DFT results

| formula | space group | method | result | experimental value |
|---|---|---|---|---|
| Fe-Ni compound FeNi | R-3m | PBEsol | ρ 8.855 g cm⁻³; average nearest-neighbour interatomic distance 2.469 Å; lattice parameter a 2.469 Å; c-axis lattice parameter 12.21 Å; ⟨dNN⟩ (Ni site, 12-fold coordination) 2.477 Å | FeNi (tetrataenite, P4/mmm): density 8.275 g/cm³ (calculated from cell) |
| ZnGaAlSe2TeS | P1 | PBEsol | ρ 4.673 g cm⁻³; average nearest-neighbour interatomic distance 2.384 Å; lattice parameter a 6.680 Å; cell parameter along the b axis 7.939 Å; c-axis lattice parameter 10.42 Å; ⟨dNN⟩ (Zn site, 4-fold coordination) 2.477 Å | - |